Simulation summary

TiCoCu2 intermetallic (space group P4mm), ε_biax = +0.5% in the (001) plane by MACE-MPA-0 (machine-learned potential) → energy relative to the unstrained cell 0.407 meV/atom, mean in-plane stress, positive in tension 1.032 GPa
rhenium carbide Re3C (space group Cmcm), lattice parameters set to Re3B values by SCAN → density of states within about 0.2 eV of the Fermi level 0.405 states/eV per atom
LaNi2B2C (space group I4/mmm) by PBEsol → resistivity times mean free path, ρλ (along c) 18.84 10⁻¹⁶ Ω m²
ordered YSc1.5AlIn0.5N4 (space group Pmm2), shear strain of +5.4% between the [100] and [010] directions by PBE → electron effective mass 0.33 m_e
AgPO3 (space group R3m) by PBEsol (remark: doubtful) → lattice constant c 7.884 Å
ruthenium molybdenum silicide Ru2MoSi6 (space group I4/mmm) by MACE-MPA-0 (machine-learned potential) → shear modulus (Hill average) 84.79 GPa, Young's modulus (Hill average) 222.1 GPa, elastic constant C11 266.5 GPa, elastic constant C12 192.6 GPa, elastic constant C13 127.2 GPa, elastic constant C33 325.1 GPa
Li2MgGeO4 (space group C2/m) by PBE+D3(BJ) → formation energy -2.17 eV/atom
CuPt-ordered In0.5Ga0.5P (space group R3m), (0001)-plane biaxial strain: +3%, cell clamped out of plane by MACE-MPA-0 (machine-learned potential) → energy relative to the unstrained cell 20.30 meV/atom, mean in-plane stress, positive in tension 4.279 GPa